DFT results

non-crystalline In-Ga oxide of metal composition In:Ga = 2:1, O atom (bonded to 1 In and 3 Ga; 2.95 Å from the defect) at an O vacancy (charge 0; the missing O was bonded to 2 In and 2 Ga; nearest metals Ga at 1.6 Å, In at 2.1 Å, Ga at 2.2 Å, In at 2.4 Å and Ga at 3.4 Å) by r2SCAN (remark: not checked against measurements; a learned potential made the glass; the structure isn't a minimum in HSE06; with the core hole its sign may differ) -> O 1s XPS binding energy shift (initial-state approximation) referenced to the mean of all O sites in the defect-free film -0.08 eV, O 1s BE shift (initial state only, same atom, defective minus pristine) -0.08 eV
non-crystalline In-Ga oxide of metal composition In:Ga = 1:2, O atom (bonded to 1 In and 2 Ga; 3.69 Å from the defect) at an O vacancy holding two H (charge +2; as one H on metal and a hydroxyl; the missing O was bonded to 2 In and 1 Ga; nearest metals Ga at 1.9 Å, In at 2.3 Å, In at 2.4 Å, In at 3.4 Å and Ga at 3.5 Å) by r2SCAN (remark: not checked against measurements; a learned potential made the glass; includes a lasting rearrangement of the glass; without the cell's charged background, about 0.2 eV higher per unit of positive charge; with the core hole its sign may differ) -> O 1s XPS binding energy shift (initial-state approximation) referenced to the mean of all O sites in the defect-free film -0.08 eV, O 1s BE shift (initial state only, same atom, defective minus pristine) 0.12 eV
amorphous In-Ga-Zn-O (In:Ga:Zn = 2:1:3), O atom (bonded to 4 Zn; 3.04 Å from the defect) at interstitial H (charge -1; as a hydroxyl; nearest metals Zn at 2.3 Å, Zn at 2.3 Å, Zn at 2.5 Å, Zn at 2.6 Å and Zn at 2.8 Å) by r2SCAN (remark: not checked against measurements; a learned potential made the glass; metals trap two of the electrons, and in HSE06 such forms are almost never as stable as charge +1; includes a lasting rearrangement of the glass; without the cell's charged background, about 0.2 eV higher per unit of positive charge; with the core hole its sign may differ) -> O 1s XPS binding energy shift (initial-state approximation) referenced to the mean of all O sites in the defect-free film -0.10 eV, O 1s BE shift (initial state only, same atom, defective minus pristine) -0.15 eV
amorphous In-Ga-Zn-O (In:Ga:Zn = 1:1:2), O atom (bonded to 2 In and 2 Zn; 3.64 Å from the defect) at interstitial H (charge +1; as a hydroxyl; nearest metals Zn at 2.4 Å, Zn at 2.6 Å, Zn at 2.8 Å, Ga at 2.9 Å and In at 3.0 Å) by r2SCAN (remark: not checked against measurements; a learned potential made the glass; includes a lasting rearrangement of the glass; without the cell's charged background, about 0.2 eV higher per unit of positive charge; with the core hole its sign may differ) -> O 1s XPS binding energy shift (initial-state approximation) referenced to the mean of all O sites in the defect-free film -0.26 eV, O 1s BE shift (initial state only, same atom, defective minus pristine) -0.27 eV
non-crystalline Ga-Zn oxide of metal composition Ga:Zn = 5:1, O atom (bonded to 3 Ga; 2.30 Å from the defect) at an O vacancy (charge 0; the missing O was bonded to 3 Ga; nearest metals Ga at 1.5 Å, Ga at 1.6 Å, Ga at 2.3 Å, Ga at 3.4 Å and Ga at 3.4 Å) by r2SCAN (remark: not checked against measurements; a learned potential made the glass; with the core hole its sign may differ) -> O 1s XPS binding energy shift (initial-state approximation) referenced to the mean of all O sites in the defect-free film 0.42 eV, O 1s BE shift (initial state only, same atom, defective minus pristine) 0.39 eV
non-crystalline Ga2O3, O atom (bonded to 3 Ga; 2.39 Å from the defect) at an O vacancy (charge 0; the missing O was bonded to 4 Ga; nearest metals Ga at 1.2 Å, Ga at 1.7 Å, Ga at 2.2 Å, Ga at 2.5 Å and Ga at 3.5 Å) by r2SCAN (remark: not checked against measurements; a learned potential made the glass; with the core hole its sign may differ) -> O 1s XPS binding energy shift (initial-state approximation) referenced to the mean of all O sites in the defect-free film -0.19 eV, O 1s BE shift (initial state only, same atom, defective minus pristine) 0.31 eV
amorphous In-Ga-Zn-O (In:Ga:Zn = 5:1:6), O atom (bonded to 1 In and 3 Zn; 3.45 Å from the defect) at an O vacancy holding one H (charge +1; as H on metal; the missing O was bonded to 3 In; nearest metals In at 2.1 Å, In at 2.3 Å, In at 2.5 Å, Zn at 3.4 Å and In at 3.5 Å) by r2SCAN (remark: not checked against measurements; a learned potential made the glass; without the cell's charged background, about 0.2 eV higher per unit of positive charge; with the core hole its sign may differ) -> O 1s XPS binding energy shift (initial-state approximation) referenced to the mean of all O sites in the defect-free film 0.34 eV, O 1s BE shift (initial state only, same atom, defective minus pristine) 0.15 eV
amorphous In-Ga-Zn-O (In:Ga:Zn = 1:4:1), O atom (bonded to 1 In and 2 Ga; 2.52 Å from the defect) at an O vacancy holding one H (charge -1; as H on metal; the missing O was bonded to 1 In and 2 Ga; nearest metals In at 1.7 Å, Ga at 1.9 Å, Ga at 1.9 Å, Ga at 3.2 Å and Ga at 3.6 Å) by r2SCAN (remark: not checked against measurements; a learned potential made the glass; metals trap two of the electrons, and in HSE06 such forms are almost never as stable as charge +1; without the cell's charged background, about 0.2 eV higher per unit of positive charge; with the core hole its sign may differ) -> O 1s XPS binding energy shift (initial-state approximation) referenced to the mean of all O sites in the defect-free film -0.07 eV, O 1s BE shift (initial state only, same atom, defective minus pristine) -0.46 eV
non-crystalline In-Ga oxide of metal composition In:Ga = 1:5, O atom (bonded to 3 Ga; 2.69 Å from the defect) at an O vacancy with one H 3.0 Å away (charge -1; as H on metal; the missing O was bonded to 3 Ga; the metals nearest to the vacant site are Ga at 1.4 Å, Ga at 1.7 Å, Ga at 2.2 Å, Ga at 3.5 Å and Ga at 3.5 Å) by r2SCAN (remark: not checked against measurements; a learned potential made the glass; metals trap two of the electrons, and in HSE06 such forms are almost never as stable as charge +1; includes a lasting rearrangement of the glass; without the cell's charged background, about 0.2 eV higher per unit of positive charge; with the core hole its sign may differ) -> O 1s XPS binding energy shift (initial-state approximation) referenced to the mean of all O sites in the defect-free film -0.02 eV, O 1s BE shift (initial state only, same atom, defective minus pristine) -0.10 eV
amorphous In-Ga-Zn-O (In:Ga:Zn = 3:1:1), O atom (bonded to 3 In; 3.69 Å from the defect) at interstitial H (charge -1; as a hydroxyl; nearest metals Zn at 2.4 Å, Zn at 2.7 Å, In at 2.7 Å, In at 2.9 Å and In at 2.9 Å) by r2SCAN (remark: not checked against measurements; a learned potential made the glass; metals trap two of the electrons, and in HSE06 such forms are almost never as stable as charge +1; includes a lasting rearrangement of the glass; without the cell's charged background, about 0.2 eV higher per unit of positive charge; with the core hole its sign may differ) -> O 1s XPS binding energy shift (initial-state approximation) referenced to the mean of all O sites in the defect-free film -0.55 eV, O 1s BE shift (initial state only, same atom, defective minus pristine) -0.24 eV
amorphous In-Ga-Zn-O (In:Ga:Zn = 3:2:1), O atom (bonded to 2 Ga and 1 Zn; 2.65 Å from the defect) at an O vacancy holding one H (charge -1; as H on metal; the missing O was bonded to 2 In, 1 Ga and 1 Zn; nearest metals Ga at 2.1 Å, In at 2.1 Å, Zn at 2.5 Å, In at 2.5 Å and In at 3.6 Å) by r2SCAN (remark: not checked against measurements; a learned potential made the glass; metals trap two of the electrons, and in HSE06 such forms are almost never as stable as charge +1; includes a lasting rearrangement of the glass; without the cell's charged background, about 0.2 eV higher per unit of positive charge; with the core hole its sign may differ) -> O 1s XPS binding energy shift (initial-state approximation) referenced to the mean of all O sites in the defect-free film 0.04 eV, O 1s BE shift (initial state only, same atom, defective minus pristine) -0.12 eV
non-crystalline In-Zn oxide of metal composition In:Zn = 1:5, O atom (bonded to 4 Zn; 3.70 Å from the defect) at an O vacancy (charge 0; the missing O was bonded to 1 In and 3 Zn; nearest metals Zn at 1.5 Å, Zn at 2.0 Å, Zn at 2.4 Å, In at 2.5 Å and Zn at 3.1 Å) by r2SCAN (remark: not checked against measurements; a learned potential made the glass; with the core hole its sign may differ) -> O 1s XPS binding energy shift (initial-state approximation) referenced to the mean of all O sites in the defect-free film -0.31 eV, O 1s BE shift (initial state only, same atom, defective minus pristine) -0.09 eV